Computed values

Calculations on BiBr₆Cs₂In in P2₁/c with r2SCAN+rVV10 yield a CBM effective mass of 0.43 mₑ.
Calculations on HgKO₉P₃ in P2₁2₁2₁ with r2SCAN meta-GGA yield a CBM effective mass of 0.89 mₑ.
Calculations on LiPb2BrCl4 in C2/m with r2SCAN+rVV10 yield a CBM effective mass of 0.41 mₑ.
Calculations on tantalum(V) oxide in C2/m with r2SCAN+rVV10 yield a CBM effective mass of 0.49 mₑ.
With r2SCAN+rVV10, we obtain for Fr2LiBiI6 in Fm-3m a CBM effective mass of 0.39 mₑ.
Calculations on C₂H₇IN₆ in Pna2₁ with r2SCAN+rVV10 yield a CBM effective mass of 18.00 mₑ.
With r2SCAN+rVV10, we obtain for DyI₂S₂Sm in Pmm2 a CBM effective mass of 0.96 mₑ.
With r2SCAN meta-GGA, we obtain for H₇Li₃Tc in P1 a CBM effective mass of 3.20 mₑ.